Calculated properties

1. atomic Si adsorbed on Si-terminated tetragonal WSi2(112) precovered with 12.1 O per nm², in-plane cell area 1.24 nm²: rev-vdW-DF2 (remark: the surface itself rearranges; the layer rearranges into a higher form than its reference, and a lower one may exist; may include a further rebuilding of the surface) Bader net charge Q_ads 0.14 e, work function change upon adsorption, ΔΦ 0.00 eV, ω_max of the adsorbate (harmonic) 347 cm^-1
2. H2O2 on the bare Y2O3(111) surface, bixbyite structure, adsorbed without dissociation, 0.52/nm²: r2SCAN+rVV10 (remark: at best metastable, as a reacted form is lower in r2SCAN+rVV10) sum of the net atomic Bader charges over the adsorbate -0.08 e, vacuum level shift upon adsorption 0.30 eV
3. IrH(CO)4 on Ir(111) with 7.8 preadsorbed O atoms per nm², in-plane cell area 1.03 nm²: rev-vdW-DF2 (remark: the layer rearranges into a higher form than its reference, and a lower one may exist; an adsorbed state may be short-lived) Bader net charge Q_ads -0.01 e, work function change upon adsorption, ΔΦ -0.45 eV, ω_max of the adsorbate (harmonic) 2081 cm^-1
4. MoCl5 adsorbed on the I-precovered (5.6 nm⁻²), Si-terminated (112) surface of tetragonal MoSi2, in-plane cell area 1.24 nm²: rev-vdW-DF2 (remark: the surface itself rearranges; the layer rearranges into a higher form than its reference, and a lower one may exist; the search may have missed a lower arrangement of the layer) Bader net charge Q_ads -0.88 e, work function change upon adsorption, ΔΦ 0.52 eV, ω_max of the adsorbate (harmonic) 367 cm^-1
5. SiHCl3 adsorbed on Si-terminated IrSi(011) (axes b < a < c) precovered with 3.8 PF3 per nm², in-plane cell area 1.57 nm²: rev-vdW-DF2 Bader net charge Q_ads 0.03 e, work function change upon adsorption, ΔΦ 0.11 eV, ω_max of the adsorbate (harmonic) 2210 cm^-1
6. atomic O on C6H6-precovered Mo(321) (1.2 C6H6/nm²), in-plane cell area 1.67 nm²: rev-vdW-DF2 Bader net charge Q_ads -1.03 e, work function change upon adsorption, ΔΦ 0.12 eV, ω_max of the adsorbate (harmonic) 592 cm^-1
7. dicobalt hexacarbonyl tert-butylacetylene adsorbed on bare InP(110), adsorbed without dissociation, 0.68/nm²: r2SCAN+rVV10 sum of the net atomic Bader charges over the adsorbate -0.07 e, vacuum level shift upon adsorption -0.85 eV
8. Sc(MeCp)3 adsorbed on Al/Sc-terminated Al3Sc(111) precovered with 3.4 C2H5 per nm², 2.03 nm² cell: rev-vdW-DF2 (remark: the surface itself rearranges; the layer rearranges into a higher form than its reference, and a lower one may exist) Bader net charge Q_ads -0.29 e, work function change upon adsorption, ΔΦ -0.41 eV, ω_max of the adsorbate (harmonic) 3151 cm^-1